First-principles data

| Compound | Symmetry | System | Method | Remark | Result |
|---|---|---|---|---|---|
| YZr4N5 | I4/m | - | phonons alone in r2SCAN, at 300 K | - | electron mean free path at 300 K 5.2 nm; phonon-limited electrical resistivity at 300 K 18.48 μΩ-cm |
| Ta5V | Cmmm, orthorhombic | wavelength: 555, thickness: 200 | PBEsol, for the best-conducting or the mean polarisation | above a zero of ε1 at 2.00 eV that is too damped to count | energy of the first plasmon for the polarisation of highest conductivity or averaged over polarisations 13.90 eV |
| Cu2In2S3Te | C2, monoclinic | - | r²SCAN | - | κ_lat along the a axis at 300 K from the phonon Boltzmann equation in r2SCAN 6.36 W/mK; lattice thermal conductivity along the b axis at 300 K (BTE, r2SCAN) 6.00 W/mK; lattice thermal conductivity along the c axis at 300 K (BTE, r2SCAN) 6.65 W/mK; thermal-conductivity-weighted median phonon mean free path at 300 K from r2SCAN BTE calculations 136.7 nm; mean κ_lat at 300 K with no phonon–isotope scattering (r2SCAN phonon BTE) 6.33 W/mK; four-phonon scattering rate of heat-carrying phonons normalized to their total rate at 300 K (Boltzmann equation, r2SCAN functional) 16.4 % |
| monoclinic magnesium wolframate | - | (010)-oriented surface | r²SCAN | - | surface energy γ 0.66 J m⁻² |
| OsSSb | P2_1/c, monoclinic | - | r2SCAN+rVV10 | - | V/N 18.5 Å^3/atom |
| AlNZr2 | P6_3/mmc, hexagonal | - | PBEsol | - | E_form -1.20 eV atom⁻¹ |
| GeSb2O5 | Cmc21 | - | a learned potential, harmonic, on a structure that the potential relaxed and DFT didn't | - | wavenumber of the lowest-lying q = 0 optical phonon computed with an ML potential (negative for an unstable mode) 47 1/cm; ML-potential frequency of the top Gamma-point phonon excluding the LO shift 941 1/cm; lowest cell-doubling zone-boundary phonon frequency (MLIP, imaginary modes shown as negative) 27 1/cm; MLIP minimum phonon frequency ω_min (negative if imaginary, otherwise 0) 0 1/cm; highest phonon frequency from a machine-learned interatomic potential 954 1/cm; MLIP-predicted mean phonon wavenumber 353 1/cm |
| Bi2SnSr2 | Cmc2_1, orthorhombic | (001)-oriented surface | LDA | - | surface energy γ 0.45 J m⁻² |
| SrGeOSe2 | P212121 | - | r2SCAN+rVV10 | - | E_form -1.66 eV atom⁻¹ |
| Bi2O2Pb2S3 | C2/m, monoclinic | temperature: 900, bands: hse06, carriers: electrons, doping: 19 | AMSET without the carriers' screening of phonons (r2SCAN's bands fitted to HSE06's, without spin-orbit coupling) | - | n-type Seebeck coefficient S (10¹⁹ cm⁻³, 900 K, AMSET) -306 uV/K; (S²σ)_max (n-type, T = 900 K, AMSET) 9.3 μW/(cm K²); maximum n-type power factor along the best axis at 900 K (AMSET) 15.9 μW/(cm K²); n-type power factor anisotropy at 900 K (AMSET, best-axis peak over worst-axis value at the same doping) 2.6; peak n-type ZT at 900 K with an assumed lattice thermal conductivity 0.40 |
| BeCdSi2Sb4 | I-4 | - | r²SCAN | - | lattice thermal conductivity along the most conductive direction at 300 K (BTE, r2SCAN) 16.13 W/mK |
| Lu6Mn23 | Fm-3m, cubic | - | r²SCAN | - | E_form -0.11 eV atom⁻¹ |